Computed values

| formula | symmetry | method | result |
|---|---|---|---|
| La3BeCrS7 | P63 | r2SCAN | in-plane (ab) hole effective mass 1.4 m_0; hole effective mass along c 0.81 m_0 |
| C15H10N2O | #2 | r2SCAN+rVV10 | hole mass 7° off the bc-plane normal 5.8 m_0; hole mass 7° off the c-axis 10 m_0; hole effective mass m_h* at 4° from the b* axis 43 m_0 |
| Sr3GeP4 | Pnma | r2SCAN+rVV10 | m_h* along b 0.16 m_0; hole effective mass along c 1.0 m_0; a-axis hole effective mass 1.8 m_0 |
| Cu2PdO4 | P-1 | r2SCAN | hole effective mass m_h* at 27° to the [1−10] axis 1.6 m_0; hole effective mass m_h* at 21° to the [11−1] axis 3.0 m_0; hole mass 9° off the c-axis 10 m_0 |
| matsubaraite (Sr4Ti5Si4O22) | #12 | r2SCAN | m_h* along b 2.5 m_0; hole effective mass at 4° from the a axis 27 m_0 |
| Cs3Hg2Br5Cl2 | #139 | r2SCAN+rVV10 | in-plane (ab) hole effective mass 0.36 m_0 |
| NiTeF6 | #148 | r2SCAN+U | in-plane (ab) hole effective mass 5.5 m_0; hole effective mass along c 2.3 m_0 |
| RbInAl2Br8 | #148 | r2SCAN+rVV10 | in-plane (ab) hole effective mass 2.7 m_0; hole effective mass along c 26 m_0 |